Calculated properties

| formula | space group | functional | result |
|---|---|---|---|
| Sc6IrCu2 | Immm | DFT-r2SCAN | bare intraband plasma frequency ħω_p 1.79 eV; smallest eigenvalue of the unscreened plasma frequency tensor 1.49 eV; lowest plasmon frequency 12.75 eV; plasmonic FOM (−Re ε/Im ε) at 633 nm 0.06; solar-weighted absorptance of an optically thick sample 44 %; visible light transmittance of a 10 nm film 26 % |
| Rb2NiNp3O12 | C2/m | r2SCAN+U | shortest Np–O distance 1.86 Å; shortest Ni–O distance 2.02 Å; shortest Rb–O distance 3.22 Å |
| PbBeSi2O6 | C2/c | DFT-HSE06 | calculated direct band gap 4.88 eV; calculated SOC-corrected band gap 4.61 eV; calculated SOC-corrected minimum direct gap 4.61 eV |
| YAg4Zn2 | I4/mmm | DFT-r2SCAN | (ρλ)_max (worst transport axis) 13.3 ×10⁻¹⁶ Ω m² |
| Ti2MnIn | P4/mmm | DFT-r2SCAN | C11 146 GPa; C12 46.8 GPa; C13 71.8 GPa; C33 138 GPa; C44 61.0 GPa; C66 67.2 GPa |
| MnFeGa2 | P4/mmm | DFT-r2SCAN | magnetic moment 0.00 μ_B/atom |
| Na3Fe(SO4)3 | R-3 | r2SCAN+U | size of the S NMR quadrupolar coupling CQ 5.09 MHz; highest ν_NQR(S) 2.90 MHz |
| CrFeAlB2 | Amm2 | DFT-r2SCAN | Re εr at 633 nm wavelength 7.6; ε2 at 633 nm 20 |
| C2H8Mn2N2Se2 | Pbca | r2SCAN+rVV10 | electron effective mass along [100] 3.9 m_0; me* along c 50 m_0 |
| 3R-CaSi2 | R-3m | DFT-r2SCAN | density of states at the Fermi level 0.22 per eV per atom |
| Ba2YUO6 | I4/m | r2SCAN+U | shortest U–O distance 2.16 Å; shortest Y–O distance 2.25 Å; shortest Ba–O distance 2.79 Å |
| Nb3WMo | C2/m | DFT-r2SCAN | C46 -32.4 GPa |
| ordered KBr0.75Cl0.25 | Cmmm | r2SCAN+rVV10 | shortest K–Cl distance 3.18 Å; shortest K–Br distance 3.23 Å |
| Zr4Ru5In | P4/mmm | DFT-r2SCAN | lightness in the CIE L*a*b* color space 76; redness (a*) 1; CIELAB b* (+ yellow, − blue) -2; C* value in CIELAB color space 3 |
| SbAs3Te6 | P21/m | r2SCAN+rVV10 | n(As 4p) per atom summed over filled states 3.0; mean energy of the filled arsenic 4p states measured from the valence band edge -3.97 eV; n(Te 5s) per atom summed over filled states 1.9; mean energy of the filled tellurium 5s states measured from the valence band edge -11.02 eV; n(Te 5p) per atom summed over filled states 4.1; mean energy of the filled tellurium 5p states measured from the valence band edge -2.62 eV |
| SrSc2(SeO3)4 | P-1 | DFT-r2SCAN | C11 111 GPa; C12 25.0 GPa; C13 41.9 GPa; C22 57.4 GPa; C23 32.8 GPa; C33 85.6 GPa |
| Ti4CuN2 | Cmcm | DFT-r2SCAN | formation energy per atom -1.25 eV atom⁻¹ |
| Cs3Mg2Br5Cl2 | I4/mmm | r2SCAN+rVV10 | mean atomic volume 32.6 Å³/atom |
| LaRh2GaSi | P4/nmm | DFT-r2SCAN | ωp 4.05 eV; rms Fermi velocity ⟨v_F²⟩^(1/2) 4.03 ×10⁵ m/s; ρ0λ product 13.0 ×10⁻¹⁶ Ω m²; plasma frequency along the direction where it is lowest 2.88 eV; largest intraband plasma frequency 4.52 eV; ρλ product along the best axis 10.4 ×10⁻¹⁶ Ω m² |
| MgFeTiO4 | P4_1 | r2SCAN+U | energy above the ground-state hull 14 meV/atom; density 4.21 g/cm^3 |
| Mn3Ni | Fm-3m | DFT-r2SCAN | 3d-projected local density of states at the Fermi level per eV per manganese atom 0.48; 3d-projected local density of states at the Fermi level per eV per nickel atom 0.54 |
| ordered Sr0.5Ca0.5HfO3 | Pmc2_1 | DFT-r2SCAN | n(Hf 5d) per atom summed over filled states 1.8; mean energy of the filled hafnium 5d states measured from the valence band edge -2.65 eV; n(O 2p) per atom summed over filled states 5.1; mean energy of the filled oxygen 2p states measured from the valence band edge -1.60 eV |
| Fe6NiP4 | P-6m2 | DFT-r2SCAN | shortest Fe–P distance 2.16 Å; shortest Ni–P distance 2.53 Å |
| La3AuO | Pnma | r2SCAN+rVV10 | formation energy per atom -1.60 eV atom⁻¹ |